Calculated properties

With r2SCAN meta-GGA, we obtain for Sr4ZnIr3O12 in P-1 a net spin moment (with spin-orbit coupling) of 4.18 μB per formula unit.
Calculations on AuSn₆Ti₁₀ in No. 162 with r2SCAN meta-GGA yield a net spin moment (with spin-orbit coupling) of 5.10 μB per formula unit.
Calculations on PtTe₁₂V₅ in No. 8 with r2SCAN+rVV10 yield a net spin moment (with spin-orbit coupling) of 7.45 μB per formula unit.
Calculations on Ba₆InIr₂ in No. 71 with r2SCAN meta-GGA yield a net spin moment (with spin-orbit coupling) of 0.68 μB per formula unit.